At the r²SCAN+rVV10 level, an orthorhombic (Pca2_1) HfO2(111) ferroelectric capacitor with Ru(0001) electrodes at zero bias (6 cation planes thick, hcp Ru strained to fit the film, abrupt single-domain model, polarization counted from cubic fluorite, with 1/2 O removed for each outermost cation at its top interface, polarized toward the top interface) (remark: not checked against measurements) shows a P⊥ (E = 0, mid-film structure, vs. cubic fluorite) of 29.8 μC cm⁻², an electric displacement field at the center of the film of 29.3 μC cm⁻², a perpendicular strain ε⊥ at the centre of the film, measured from bulk with the same in-plane lattice of 0.1 % and a mean bulk cation–anion polar displacement along the out-of-plane direction of 0.17 Å.
At the r²SCAN+rVV10 level, the short-circuited TiN(111)/Pca2_1-Hf0.5Zr0.5O2(001)/TiN(111) heterostructure with each electrode terminated by its Ti plane (8 cation planes thick, ordered alloy, rock-salt TiN strained to fit the film, single domain, polarization counted from cubic fluorite, with Sn in place of all the outermost cations at its top interface, polarized toward the top interface) (remark: not checked against measurements; an interface reacted) shows a P⊥ (E = 0, mid-film structure, vs. cubic fluorite) of 61.0 μC cm⁻², an electric displacement field at the center of the film of 62.9 μC cm⁻² and a perpendicular strain ε⊥ at the centre of the film, measured from bulk with the same in-plane lattice of -0.4 %.
According to r²SCAN+rVV10, an orthorhombic (Pca2_1) ZrO2(001) ferroelectric capacitor with Mo(110) electrodes at zero bias (8 cation planes thick, bcc Mo strained to fit the film, abrupt single-domain model, polarization counted from cubic fluorite, with 1/2 H added for each outermost cation at its top interface, polarized away from the top interface) (remark: not checked against measurements) has a P⊥ (E = 0, mid-film structure, vs. cubic fluorite) of 51.9 μC cm⁻², an electric displacement field at the center of the film of 51.4 μC cm⁻², a perpendicular strain ε⊥ at the centre of the film, measured from bulk with the same in-plane lattice of 0.0 % and a mean bulk cation–anion polar displacement along the out-of-plane direction of 0.29 Å.
According to r²SCAN+rVV10, the short-circuited TaN(111)/Pca2_1-Hf0.5Zr0.5O2(001)/TaN(111) heterostructure with each electrode terminated by its Ta plane (8 cation planes thick, ordered alloy, rock-salt TaN strained to fit the film, abrupt single-domain model, polarization counted from cubic fluorite, with 1 O removed for each outermost cation at its top interface, polarized away from the top interface) (remark: not checked against measurements) has a P⊥ (E = 0, mid-film structure, vs. cubic fluorite) of 57.2 μC cm⁻², an electric displacement field at the center of the film of 58.1 μC cm⁻², a perpendicular strain ε⊥ at the centre of the film, measured from bulk with the same in-plane lattice of -0.2 % and a mean bulk cation–anion polar displacement along the out-of-plane direction of 0.29 Å.
According to r²SCAN+rVV10, a shorted capacitor of tetragonal (P4mm) PbTiO3 (001) between RuO2-ended SrRuO3(001) electrodes (17 cation planes thick, ending in PbO, cubic perovskite SrRuO3 strained to fit the film, abrupt single-domain model, with La in place of all the outermost cations at its top interface, polarized away from the top interface, reached by spontaneous reversal from the opposite polarity) (remark: not checked against measurements; carriers spilled into the film in r2SCAN+rVV10, so barriers and fields reflect a pinned band edge, not the interface) has an out-of-plane zero-field polarization of the structure at the film center of 78.8 μC cm⁻².
At the r²SCAN+rVV10 level, a polar o-phase (Pca21) Hf0.5Zr0.5O2 (111) layer between two grounded Pt (111) contacts (6 cation planes thick, ordered alloy, fcc Pt strained to fit the film, abrupt single-domain model, polarization counted from cubic fluorite, with 1 O added for each outermost cation at its top interface, polarized toward the top interface) (remark: not checked against measurements; an electrode reconstructed) shows a P⊥ (E = 0, mid-film structure, vs. cubic fluorite) of 39.8 μC cm⁻², an electric displacement field at the center of the film of 42.2 μC cm⁻² and a perpendicular strain ε⊥ at the centre of the film, measured from bulk with the same in-plane lattice of -0.1 %.
According to r²SCAN+rVV10, an orthorhombic (Pca2_1) Hf0.5Zr0.5O2(111) ferroelectric capacitor with Ru(0001) electrodes at zero bias (6 cation planes thick, ordered alloy, hcp Ru strained to fit the film, single domain, polarization counted from cubic fluorite, with Ga in place of all the outermost cations and 1/2 O removed for each outermost cation at its top interface, polarized away from the top interface) (remark: not checked against measurements) has a P⊥ (E = 0, mid-film structure, vs. cubic fluorite) of 28.9 μC cm⁻², an electric displacement field at the center of the film of 28.3 μC cm⁻², a perpendicular strain ε⊥ at the centre of the film, measured from bulk with the same in-plane lattice of 0.0 % and a mean bulk cation–anion polar displacement along the out-of-plane direction of 0.17 Å.
According to r²SCAN+rVV10, a short-circuited Au(001)/PbTiO3(001)/Au(001) capacitor with a tetragonal P4mm film (16-cation-layer film, bottom/top termination TiO2/PbO, fcc-Au strained to the film lattice, abrupt monodomain model, upward polarization obtained by spontaneous switching of the downward state) (remark: not checked against measurements; the electrode is strained by up to 5.7%) has an out-of-plane zero-field polarization of the structure at the film center of 76.1 μC cm⁻², an electric displacement field at the center of the film of 74.7 μC cm⁻² and a perpendicular strain ε⊥ at the centre of the film, measured from bulk with the same in-plane lattice of -2.2 %.
According to r²SCAN+rVV10, a shorted capacitor of wurtzite Al0.67Sc0.33N (0001) between Mo(110) electrodes (8 cation planes thick, ordered alloy with zigzag chains of the rarer cation, bcc Mo strained to fit the film, single domain, with Ga in place of all the outermost cations at its top interface, polarized toward the top interface) (remark: not checked against measurements) has a polarization along the film normal for the mid-film geometry at zero electric field, with respect to the layered hexagonal structure of 111.2 μC cm⁻², an electric displacement field at the center of the film of 114.4 μC cm⁻², a perpendicular strain ε⊥ at the centre of the film, measured from bulk with the same in-plane lattice of 0.6 % and a mean bulk cation–anion polar displacement along the out-of-plane direction of 0.50 Å.
According to r²SCAN+rVV10, an orthorhombic (Pca2_1) Hf0.5Zr0.5O2(001) ferroelectric capacitor with Mo(110) electrodes at zero bias (film 8 cation planes thick, ordered alloying, bcc Mo at the film's in-plane lattice constant, sharp monodomain, cubic fluorite reference for P, Pt monolayer substituting the top electrode's film-side first plane, polarization pointing from the bottom interface toward the top) (remark: not checked against measurements; an electrode reconstructed) has a P⊥ (E = 0, mid-film structure, vs. cubic fluorite) of 67.1 μC cm⁻², an electric displacement field at the center of the film of 70.7 μC cm⁻² and a perpendicular strain ε⊥ at the centre of the film, measured from bulk with the same in-plane lattice of -0.7 %.